Crystal & Space group & Case & Theory & Remark & Result \\
\hline
doubly charged C5H7NO4 anion in the aqueous phase & - & singlet; ligand, in any protonation state: L-glutamate & B3LYP-D4/C-PCM with no outer waters & - & largest harmonic vibrational wave number ν̃ 3552 cm^-1 \\
gaseous ZrF(NMe2)2 & - & name: bis(dimethylamido)fluorozirconium & binary-encounter-Bethe (BEB) theory on Hartree-Fock orbitals with an ωB97M-V threshold & not checked against measurements; Hartree-Fock's electronic state may differ from DFT's & electron-impact total ionization cross section (TICS) at 8 eV 0.540 Å²; electron-impact total ionization cross section (TICS) at 10 eV 1.12 Å²; electron-impact total ionization cross section (TICS) at 12 eV 2.01 Å²; electron-impact total ionization cross section (TICS) at 15 eV 3.60 Å²; electron-impact total ionization cross section (TICS) at 20 eV 7.55 Å²; electron-impact total ionization cross section (TICS) at 30 eV 13.8 Å² \\
Pt2Al3 & P-3m1 & randomly placed Al vacancies, 6.0 per 100 lattice sites, or 10% of the Al sites, atoms at rest, averaged over directions & LDA + Kubo-Greenwood on PBEsol geometries & not checked against measurements; spin-orbit coupling, which is left out, would probably raise it & residual resistivity ρ0 44.8 micro-ohm cm; ρ_res/c (c = defect concentration) 7.5 μΩ cm per % of sites \\
gas-phase EI fragmentation pathway IrOF3 + e⁻ → IrF3 + O⁺ + 2e⁻ & - & - & PBE0-D3(BJ)//ωB97X-D3(BJ) & not checked against measurements & thermochemical threshold at 0 K 17.69 eV \\
Si & - & C_i defect, charge +1, spin 1/2, about C2v symmetry, nucleus: Si with 4 Si at 2.35 to 2.36 Å, 7.02 Å from the atom with the most spin, mean of 4 alike & r2SCAN on HSE06 geometries & - & Voronoi spin population of the atom 0.006 electrons \\
added carbon atom in amorphous Ta4N5 & - & in one cell, at the most stable site, with nearby atoms Ta 2.08, Ta 2.13, Ta 2.13, Ta 2.19, Ta 2.32 Å away, without zero-point energy & PBEsol on rescaled r2SCAN geometries & not checked against measurements; a learned potential made the glass & solution energy at the most stable site (per atom, from diamond) 0.26 eV \\
wurtzite AlN with Sc on 45.8% of the cation sites & - & stress-free, one quasi-random Al26Sc22N48 cell, uniform polarization reversal through the layered hexagonal structure & r2SCAN+rVV10 & - & Ps along c (ΔP/2) 94.1 μC/cm²; mean anion displacement relative to the cations 0.905 Å; anion effective charge Z_eff averaged over its displacement -3.08 e \\
ZrHfO4 & Pc, monoclinic & W_Hf defect, N↑ − N↓ equivalent to 2 μB at q = 0 and 3 μB at q = -1 & DD-r2SCAN & - & offset ΔQ of the potential energy curve minima for charge states 0 and -1 4.34 amu^½ Å; ΔR_max between charge states 0 and -1 0.32 Å \\
InGaZnO4:Ti (R3m, 25% substitution on the In site, [Ti] = 3.1×10²¹ cm⁻³) & - & Ga and Zn on separate crystal planes, periodically arranged neutral dopants, cell fixed to the undoped r2SCAN one, spin-orbit interaction omitted & LAK on r2SCAN geometries & not checked against measurements; dopant states pin the Fermi level, so the carrier count is an estimate & electron Fermi energy referenced to the conduction band edge 0.603 eV \\
amorphous InGaZnO4 & - & Ga atom (bonded to 4 O; 3.48 Å from the defect) at an O vacancy (charge 0; the missing O was bonded to 3 In and 1 Ga; nearest metals In at 1.7 Å, In at 2.2 Å, Ga at 2.2 Å, In at 2.3 Å and Ga at 3.5 Å) & r2SCAN & such values missed their lab check; a learned potential made the glass; it may ionize in a larger cell & ⁷¹Ga quadrupolar coupling constant C_Q 23.4 MHz; ηQ 0.68 \\
amorphous In2O3 & - & In atom (bonded to 5 O at 2.09 to 2.19 Å), defect-free quenched configuration #3 & r2SCAN & such values missed their lab check, which had only other elements; a learned potential made the glass & ¹¹⁵In quadrupolar coupling constant C_Q 137 MHz; ηQ 0.40 \\
gaseous SiF(NiPr2) & - & name: (diisopropylamido)fluorosilicon & ωB97M-V//ωB97X-D3(BJ) & not checked against measurements; the ion is at best metastable & adiabatic electron affinity (AEA) -0.32 eV \\
reaction Pt(MeCp)(CH3)3* + H* → Pt(MeCp)(CH3)2* + CH4* on Si-terminated PtSi(011) (axes b < a < c) & - & - & RPBE//rev-vdW-DF2 & this method puts whole depositions too far uphill & energy change of the surface reaction, each species adsorbed on its own -1.21 eV \\
gas-phase reaction In(OH)3 → In(OH)2 + OH & - & - & a collision-limit estimate on r2SCAN-D4//PBE0-D3(BJ) & not checked against measurements & upper bound on log10(k∞/s⁻¹) at 200 °C -17.9; upper bound on log10(k∞/s⁻¹) at 300 °C -11.7; upper bound on log10(k∞/s⁻¹) at 400 °C -7.3 \\
CoNbSi & Pnma, orthorhombic & r2SCAN cell and atomic positions, with c > a > b & HSE06 & - & ρ₀λ product along a (constant mean free path approximation) 63.4 ×10⁻¹⁶ Ω m²; resistivity–mean free path product for transport along b, constant-λ approximation 35.7 ×10⁻¹⁶ Ω m²; c-axis ρ₀λ figure of merit in the constant-mean-free-path approximation 44.2 ×10⁻¹⁶ Ω m²; resistivity × mean free path (constant MFP, based on direction-averaged conductivity) 45.2 ×10⁻¹⁶ Ω m² \\
tetragonal MgF2 & - & As_i defect & DD-RSH-CAM & a lower state may be missing; the carriers may be the host's own; a charge may not be stable; this method missed its lab check & most positive stable charge 5 e \\
TiC & Fm-3m, cubic & silicon impurity atoms dissolved, element-rich limits at μi = μi(pure element) or where a vacancy formation energy reaches zero, other compounds neglected & PBEsol on r2SCAN geometries & the same calculation in r2SCAN missed its lab check; this route is in doubt & equilibrium activation energy Q for diffusion via Ti vacancies in the Ti-rich limit, measured from its lowest-energy site 9.24 eV; activation energy for Ti-vacancy-mediated diffusion at equilibrium under C-rich conditions, referenced to the most stable site 8.09 eV \\
amorphous SiO2 structure of typical density obtained via bond-switching moves & - & one He atom, lowest-energy site in one cell, centered 3.1 Å from the nearest atom of the pristine glass, shortest contact He–O 3.11 Å & r2SCAN+rVV10 & not checked against measurements; the glass is a bond-switching model & binding energy of the dissolved species in the host (free gas as zero, negative if bound) -0.05 eV; ΔZPE of dissolution 0.01 eV \\
bare, unpassivated (110) RuAl & - & surface Al atom (bonded to 6 Ru and 3 Al, and to Cl of the adsorbate; level with the adsorbate-free surface's top heavy atom) beside reacted SiHCl3 (split into Cl2Si (on Ru), H (on Ru) and Cl (on Al and Ru)), adsorbate coverage of 1.00 per nm² & RPBE ΔSCF on r2SCAN+rVV10 geometries & its lab check passed, but had no case like this; its calibration, in a metal, may not carry over; other products may be lower & Al 2p3/2 core-level binding energy (CLBE, Fermi-level reference, aligned to one measured peak) 72.33 eV \\
decomposition of adsorbed NH2NH to adsorbed NH2 and adsorbed NH on the Mo(321) surface & - & - & optB88-vdW//rev-vdW-DF2 & the same calculation in rev-vdW-DF2 missed its lab check & transition-state energy relative to the adsorbed reactant 0.43 eV \\
reaction Sc(Me-amd)Cp2* → ScCp2* + Me-amd* on Al/Sc-terminated Al3Sc(111) & - & Me-amd: N,N'-dimethylacetamidinate & harmonic transition-state theory on r2SCAN+rVV10//rev-vdW-DF2 & the same calculation in rev-vdW-DF2 missed its lab check on barriers; only an estimate, as no saddle converged & log10 k_fwd (s⁻¹) at 200 °C 9.0; log10 k_fwd (s⁻¹) at 300 °C 9.6; log10 k_fwd (s⁻¹) at 400 °C 10.0; log10 of the reverse rate constant in s⁻¹ at 300 °C, per site at unit coverages 6.3; log10 of the reaction probability per gas-surface collision at 300 °C 0.0 \\
[VO(H2O)5]²⁺ + F⁻ = [VOF(H2O)4]⁺ + H2O in aqueous solution & - & - & ωB97M-V/SMD//B3LYP-D4 with no outer waters & this method missed its lab check; the method's mean absolute error on like measurements is 8.1 log units & log K for binding at 25 °C 22.0; standard Gibbs free energy of reaction at 25 °C -125.8 kJ mol⁻¹ \\
clean (0001) facet of Ru & - & HfCl4 adsorbed on a full inhibitor layer of butanal (bound by butanal → C4H7O* + ½ H2; 3.8 per nm²), supercell area of 1.57 nm² & r2SCAN+rVV10 & it binds more strongly between the inhibitors & nearest-neighbor distance from the molecule's Cl to inhibitor H 2.87 Å; h(Hf) of the precursor above the uppermost heavy atom of the unperturbed layer 2.0 Å; Q_Bader(adsorbate) 0.01 e \\
hydroxylated monoclinic HfO2(-111) surface (2.3 terminal OH/nm², 2.3 bridging OH/nm²) & - & C atom (in C6H18HfN3; bonded to 3 H and N; one of 6 alike) of reacted Hf(NMe2)4 (split into C6H18HfN3 (on Hf and O) and C2H7N (with H from the slab, with no bond to the surface)), adsorbate coverage of 0.76 per nm² & HSE06 ΔSCF on r2SCAN+rVV10 geometries & not checked against measurements; other products may be lower & C 1s BE shift from C attached to 3 H and one N in TDMAHf vapor -0.21 eV \\
HfCl4 on the pristine SrO-terminated (001) surface of tetragonal SrTiO3 & - & molecularly adsorbed at 0.83 per nm² & ωB97M-V//r2SCAN+rVV10 & not checked against measurements; the real surface's reconstruction is left out; a bond of the surface opens & ΔE_ads (negative means binding) -4.73 eV \\
Zn5La & P6/mmm, hexagonal & cell and coordinates from the r²SCAN meta-GGA & r2SCAN + Boltzmann transport with a constant mean free path & this method missed its lab check & 295 K ordinary Hall coeff. (low field, B along a, − for electrons, + for holes) 0.766 ×10⁻¹⁰ m³/C; low-field ordinary RH (295 K, H ∥ c) 6.27 ×10⁻¹⁰ m³/C; ordinary ⟨RH⟩ (295 K, B → 0, orientation average) 2.60 ×10⁻¹⁰ m³/C \\
fcc Rh(111) with surface roughness modeled by 0.25 monolayer of extra Rh atoms at randomly chosen lattice positions & - & averaged over 2 independent structures, in-plane cell area 100 Å² & PBEsol + Boltzmann transport & the same calculation in r2SCAN missed its lab check & fraction of drift momentum lost in surface scattering, 1 - p (0 if specular) 0.868; resistivity increase due to surface scattering times film thickness, per surface, for thick films 4.53 μΩ cm nm \\
Pca2₁ ZrO2 & - & film orientation (101), biaxial strain ε = +2% & r2SCAN+rVV10 & not checked against measurements & computed Eg 4.3 eV \\
O vacancy near the interface of amorphous Al2O3 on the (001) surface of bixbyite In2O3 & - & 5.2 Å into the amorphous Al2O3 from interface 1, total charge +2, reaction: H in the O vacancy + H on a nearby anion → the vacancy + H2 & r2SCAN + harmonic transition-state theory & one path at one site in one model; only H's modes are counted, with one too many at the saddle; no tunnelling; not checked against measurements & deuterium kinetic isotope effect (kH/kD) on the forward rate constant at 125 °C 2.3; deuterium kinetic isotope effect (kH/kD) on the forward rate constant at 400 °C 1.5; kr,H/kr,D at 125 °C 1.8; kr,H/kr,D at 400 °C 1.5 \\
single Mo atom adsorbed on Al(100) & - & - & r2SCAN+rVV10 & this method missed its lab check on metal adatoms; probably depends on the cell's size; functionals disagree on its spin; one such structure, met by chance & adsorption energy relative to the gas-phase atom after incorporation into or restructuring of the surface -5.555 eV \\
Al + Si system (two neutral atoms in free space) & - & lowest-energy state found, with respect to the isolated atoms & scalar-relativistic r2SCAN & not checked against measurements & potential energy of interaction with the atoms 1.5 Å apart 7.193 eV; potential energy of interaction with the atoms 1.6 Å apart 4.082 eV; potential energy of interaction with the atoms 1.8 Å apart 0.336 eV; potential energy of interaction with the atoms 2 Å apart -1.619 eV; potential energy of interaction with the atoms 2.2 Å apart -2.518 eV \\
hydroxylated α-Al2O3(0001) surface with 15.3 bridging OH groups per nm² & - & band of the bend of OH bonded to two Al (the 2nd highest in wavenumber of 3 such; 2 modes per cell) at the reacting site before the step O-H* + HfI4 → O-HfI3* + HI, simulation cell of 1.4 nm² & PBEsol & not checked against measurements; less sure, as it couples to atoms that were held & infrared band strength per cell for out-of-plane polarisation 5.1 km/mol \\